DFT results

compound; symmetry; system; theory; volume per atom [Å^3/atom]
Hg₂PbTe₄Zn; P3m1, trigonal; -; PET-OMat-S+D3(BJ) (machine-learned potential); 36
NbPd₆Sb; P4/mmm, tetragonal; -; PET-OMAD-S (machine-learned potential); 15
K2MnCl4Br2; I4/mmm; -1.2% biaxial strain in the (001) plane; r2SCAN; 27
CuS₄Sb; C2/c, monoclinic; -; LDA; 22
Al₄GaN₅; Immm, orthorhombic; -1.5% strain applied along the [010] axis; PET-OMat-S (machine-learned potential); 9
CaS₂Y; R3̄m, rhombohedral; -; PET-OMat-S (machine-learned potential); 22
MoTa; Fd3̄m, cubic; -; OFR2; 16
Re₅V₃; P4/mmm, tetragonal; -; PBEsol; 14